Simulation summary

Calculations on a Hf atom (bonded to 6 O at 2.08 to 2.38 Å; 3.9 Å from the defect's centre; 2.8 Å into the monoclinic HfO2(010) from the electrode's outer plane) at H on O's site (1.8 Å into the monoclinic HfO2(010) from the electrode's outer plane) in a stack of monoclinic HfO<sub>2</sub>(010) film contacted on both sides by Mo(110) with DFT-r2SCAN (remark: one small model of the interface; atoms move off their sites) yield a ground-state QTAIM charge of Hf of 2.51 e and a core-hole-induced increase in on-site electron occupation for bands within about 1 eV of E<sub>F</sub> of 0.47.

Calculations on a vacancy–indium defect pair (V<sub>O</sub>–In<sub>Hf</sub>) in baddeleyite-type HfO<sub>2</sub> (charge -3, on the O site with 3 Hf at 2.04 to 2.14 Å, atom: Hf with 6 O at 2.12 to 2.26 Å, 2.0 Å from the defect) with DFT-r2SCAN (remark: the vacancy's electrons may be shared out unevenly) yield a Hf Bader charge q (ground state) of 2.06 e and a change in Hf Bader charge relative to the perfect crystal of -0.59 e.

Calculations on F on O's site next to La on Hf's site in HfZrO4 in Pc (polar orthorhombic phase, Hf and Zr in alternate (001) planes, charge 0, on the O site with 2 Hf at 2.04 to 2.13 Å and 1 Zr at 2.17 Å, atom: Hf with 6 O at 2.08 to 2.23 Å and 1 F at 2.10 Å, 2.1 Å from the defect) with DFT-r2SCAN yield a Hf Bader charge q (ground state) of 2.66 e and a change in Hf Bader charge relative to the perfect crystal of 0.00 e.